According to LAK on r²SCAN geometries, an O atom (bonded to 1 In and 3 Zn; 2.79 Å from the defect) at an O vacancy (charge +2; the missing O was bonded to 3 In; nearest metals In at 2.2 Å, In at 2.3 Å, In at 2.4 Å, Zn at 2.8 Å and Ga at 3.4 Å) in a-InGaZnO4 (cooling rate 3 K/ps) (remark: such values missed their lab check; a learned potential made the glass; includes a lasting rearrangement of the glass; the sign means little, as η is near 1) has a quadrupole coupling C_Q of ¹⁷O of 2.63 MHz.
According to r²SCAN, an O atom (of a hydroxyl; neighbours Zn at 2.12 Å (which has 5 O), In at 2.24 Å (6 O), In at 2.31 Å (6 O); H at 0.996 Å; 1.0 Å from the defect) at interstitial H (charge -1; as a hydroxyl; nearest metals In at 2.3 Å, In at 2.5 Å, Zn at 2.5 Å, In at 2.6 Å and In at 2.8 Å) in amorphous 4:2:3 indium-gallium-zinc oxide (remark: such values missed their lab check; a learned potential made the glass; metals trap two of the electrons, and in HSE06 such forms are almost never as stable as charge +1) has a quadrupole coupling C_Q of ¹⁷O of -4.25 MHz and a field-gradient asymmetry η of 0.71.
According to LAK on r²SCAN geometries, an O atom (bonded to 2 In, 1 Ga and 1 Zn at 1.86 to 2.30 Å) in amorphous 3:1:1 indium-gallium-zinc oxide (quenched, defect-free, sample ID 3) (remark: such values missed their lab check; a learned potential made the glass) has a quadrupole coupling C_Q of ¹⁷O of -2.34 MHz.
According to r²SCAN with semicore states, an O atom (bonded to 2 In and 2 Zn at 1.95 to 2.31 Å) in amorphous 2:1:2 indium-gallium-zinc oxide (quenched, defect-free, sample ID 4) (remark: such values missed their lab check; a learned potential made the glass) has a quadrupole coupling C_Q of ¹⁷O of 3.41 MHz.